Within DFT (r2SCAN), Cu2As [P4/nmm] (r2SCAN structure) is found to have a mean Fermi velocity vF of 8.42 ×10⁵ m/s. Within DFT (r2SCAN), LaOs4B4 [P4_2/n] (relaxed using the r2SCAN functional) is found to have a mean Fermi velocity vF of 1.97 ×10⁵ m/s. Within hybrid DFT (HSE06), BaPtGe3 [I4mm] (relaxed using the r2SCAN functional) is found to have a mean Fermi velocity vF of 8.86 ×10⁵ m/s. filled skutterudite LaOs4As12 (relaxed using the r2SCAN functional) was studied in DFT (PBEsol), where its mean Fermi velocity vF equals 2.81 ×10⁵ m/s. B82-Zr2Al (relaxed using the r2SCAN functional) was studied in LAK, where its mean Fermi velocity vF equals 3.94 ×10⁵ m/s. tetraberyllium boride [P4/nmm] (relaxed using the r2SCAN functional) was studied in hybrid DFT (HSE06), where its mean Fermi velocity vF equals 13.4 ×10⁵ m/s. Within r²SCAN + spin-orbit coupling, YRh3 [P6_3/mmc] (relaxed using the r2SCAN functional) is found to have a mean Fermi velocity vF of 3.57 ×10⁵ m/s. Within LAK, HfCd [P4/nmm] (relaxed using the r2SCAN functional) is found to have a mean Fermi velocity vF of 6.97 ×10⁵ m/s. Within DFT (r2SCAN), Sc3RuC4 [C2/m] (crystal structure from r²SCAN, cell edges b, c, a in order of increasing length) is found to have a mean Fermi velocity vF of 4.17 ×10⁵ m/s. Within DFT (r2SCAN), SrAg2Si2 [I4/mmm] (relaxed using the r2SCAN functional) is found to have a mean Fermi velocity vF of 9.04 ×10⁵ m/s. A15 Nb3Si (relaxed using the r2SCAN functional) was studied in LAK (remark: the lattice has imaginary phonons at 295 K in one or more functionals), where its mean Fermi velocity vF equals 3.07 ×10⁵ m/s. ZrReSi [P-62m] (r2SCAN structure) was studied in LAK, where its mean Fermi velocity vF equals 4.01 ×10⁵ m/s. CaCdSn [P-62m] (r2SCAN structure) was studied in DFT (r2SCAN), where its mean Fermi velocity vF equals 4.13 ×10⁵ m/s. Pd5HgAs [P4/mmm] (relaxed using the r2SCAN functional) was studied in DFT (r2SCAN), where its mean Fermi velocity vF equals 7.12 ×10⁵ m/s. Zr7As4 [C2/m] (r2SCAN structure, axes b < c < a) was studied in r²SCAN + spin-orbit coupling, where its mean Fermi velocity vF equals 2.48 ×10⁵ m/s. Within DFT (PBEsol), Sc2Ru12P7 [P-6] (relaxed using the r2SCAN functional) is found to have a mean Fermi velocity vF of 2.06 ×10⁵ m/s.